bare Cu(111), reaction MoO2(acac)2 → MoO(acac)2* + O* (MoO2(acac)2 = bis(acetylacetonato)dioxomolybdenum), 1.48 nm² cell, gas at 10 Pa by transition-state theory on rev-vdW-DF2//r2SCAN+rVV10 (remark: this method missed its lab check on sticking probabilities; the path was followed in a higher electronic state; with estimated vibrations) => log10[k(250 °C)/s⁻¹] for the adsorbed precursor state reacting -2.3
a-HfO2 (6.7 OH/nm²), reaction O-[C3H9Si]* + Hf(OiPr)4 → O-Hf(OiPr)3* + [C3H9Si]OiPr (Hf(OiPr)4 = tetraisopropoxohafnium) at a full inhibitor layer of (dimethylamino)trimethylsilane (bound by SiMe3(NMe2) + H* → SiC3H9* + C2H7N; 2.5 per nm²), A = 1.19 nm², P = 10 Pa by transition-state theory on rev-vdW-DF2//r2SCAN+rVV10 (remark: not checked against measurements; crowded by its periodic images; one patch of a glass that a learned potential made; with estimated vibrations) => log10[k(250 °C)/s⁻¹] for the adsorbed precursor state reacting -4.1
clean (110) surface of tungsten, reaction Al(iBu)3 → Al(iBu)2* + iBu* (Al(iBu)3 = triisobutylaluminium) at a full inhibitor layer of butanethiol (bound by BuSH → C4H9S* + ½ H2; 6.1 per nm²), less one molecule per cell,, A = 1.48 nm², P = 10 Pa by transition-state theory on optB88-vdW//r2SCAN+rVV10 (remark: not checked against measurements; from a constrained structure, not a true saddle; the inhibitors move aside, over an unknown barrier; the reference layer relaxed to a lower form; with estimated vibrations) => log10[k(250 °C)/s⁻¹] for the adsorbed precursor state reacting -53.7
Ru(0001) with 1 ML of H in fcc hollow sites, reaction MoOCl4 → MoCl4* + O*, A = 1.01 nm², P = 10 Pa by transition-state theory on optB88-vdW//r2SCAN+rVV10 (remark: r2SCAN+rVV10 missed its lab check on sticking probabilities; another reaction may be faster; crowded by its periodic images; the adsorbed molecule is an ion; with estimated vibrations) => log10[k(250 °C)/s⁻¹] for the adsorbed precursor state reacting -4.1
a-SiO2 (4.1 OH/nm²), reaction O-H* + CoCp(CO)2 → O-Co(CO)2* + CpH (CoCp(CO)2 = dicarbonyl(cyclopentadienyl)cobalt) at a full inhibitor layer of (dimethylamino)trimethylsilane (bound by SiMe3(NMe2) + H* → SiC3H9* + C2H7N; 2.8 per nm²), less one molecule per cell,, A = 1.45 nm², P = 10 Pa by transition-state theory on HSE06-D3(BJ)//r2SCAN+rVV10 (remark: not checked against measurements; one patch of a glass that a learned potential made; the slab has a lower form; with estimated vibrations) => log10[k(250 °C)/s⁻¹] for the adsorbed precursor state reacting -10.3
hydrogen-passivated Si0.5Ge0.5(100)-(2×1) surface with a single H on every dimer atom, reaction Si-H* + Hf(NMe2)4 → Si-NMe2* + HfH(NMe2)3 (Hf(NMe2)4 = tetrakis(dimethylamido)hafnium), A = 1.22 nm², P = 10 Pa by transition-state theory on rev-vdW-DF2//r2SCAN+rVV10 (remark: this method missed its lab check on sticking probabilities; an approximate top, which may be no true saddle; one random arrangement of the alloy; with estimated vibrations) => log10[k(250 °C)/s⁻¹] for the adsorbed precursor state reacting 4.2
native oxide of molybdenum, modeled as amorphous MoO3 with 4.1 OH per nm², reaction MoCl5 → MoCl4* + Cl* at a full inhibitor layer of bis(dimethylamino)dimethylsilane (bound by SiMe2(NMe2)2 + H* → SiC4H12N* + C2H7N; 2.0 per nm²), less one molecule per cell,, A = 1.46 nm², P = 10 Pa by transition-state theory on HSE06-D3(BJ)//r2SCAN+rVV10 (remark: not checked against measurements; its electronic state is in doubt; one patch of a glass that a learned potential made; the reference layer relaxed to a lower form; the top may be a constrained point on the way into the layer; with estimated vibrations) => log10[k(400 °C)/s⁻¹] for the adsorbed precursor state reacting 4.6
amorphous Al2O3 with 7.2 OH per nm², reaction O-[C8H11O2Si]* + MoO2Cl2 → O-MoOCl2(O[C8H11O2Si])* at a full inhibitor layer of trimethoxy(phenyl)silane (bound by SiPh(OMe)3 + H* → SiC8H11O2* + CH4O; 1.8 per nm²), 1.11 nm² cell, gas at 10 Pa by transition-state theory on rev-vdW-DF2//r2SCAN+rVV10 (remark: not checked against measurements; a higher saddle may lie on the way; an unconfirmed saddle; one patch of a glass that a learned potential made; the slab has a lower form; with estimated vibrations) => log10[k(400 °C)/s⁻¹] for the adsorbed precursor state reacting 11.0
clean (110) surface of molybdenum, reaction Ru(tmm)(CO)3 → Ru(tmm)(CO)2* + CO* (Ru(tmm)(CO)3 = tricarbonyl(trimethylenemethane)ruthenium) at a full inhibitor layer of trimethoxy(propyl)silane (bound by Si(nPr)(OMe)3 → SiC5H13O2* + CH2O* + ½ H2; 2.0 per nm²), A = 1.54 nm², P = 10 Pa by transition-state theory on optB88-vdW//r2SCAN+rVV10 (remark: not checked against measurements; from a constrained structure, not a true saddle; the inhibitors move aside, over an unknown barrier; the top may be a constrained point on the way into the layer; with estimated vibrations) => log10[k(250 °C)/s⁻¹] for the adsorbed precursor state reacting 0.5
β-Si3N4(0001) with 6.0 × 10¹⁴ cm⁻² OH and 6.0 × 10¹⁴ cm⁻² NH, reaction Ru(C6H6)(chd) → Ru(C6H6)* + chd (Ru(C6H6)(chd) = (benzene)(1,3-cyclohexadiene)ruthenium), A = 1.50 nm², P = 10 Pa by transition-state theory on rev-vdW-DF2//r2SCAN+rVV10 (remark: this method missed its lab check on sticking probabilities; a higher saddle may lie on the way; a lower path may exist; a structure isn't fully relaxed; the saddle covers only part of the step; the saddle may be that of another motion; the slab has a lower form; with estimated vibrations) => log10[k(250 °C)/s⁻¹] for the adsorbed precursor state reacting -22.2
bare TiN(100), reaction RuCpEt(CO)2 → Ru(C5H5)Et(CO)* + CO* (RuCpEt(CO)2 = dicarbonyl(cyclopentadienyl)(ethyl)ruthenium) at a full inhibitor layer of acetic acid (bound by AcOH → C2H3O2* + ½ H2; 5.6 per nm²), 1.78 nm² cell, gas at 10 Pa by transition-state theory on optB88-vdW//r2SCAN+rVV10 (remark: not checked against measurements; an unconfirmed saddle; with estimated vibrations) => log10[k(250 °C)/s⁻¹] for the adsorbed precursor state reacting -9.1
Si(100)-(2×1), with one H on each dimer atom, carrying the product of Ru(PhEt)(Et-chd) → Ru(PhEt)* + Et-chd, reaction RuH(PhEt)* + H2 → RuH2(PhEt·H)*, A = 1.18 nm², P = 10 Pa by transition-state theory on optB88-vdW//r2SCAN+rVV10 (remark: not checked against measurements; a lower path may exist; the precursor's own reaction is doubtful; with estimated vibrations) => log10[k(250 °C)/s⁻¹] for the adsorbed precursor state reacting 0.4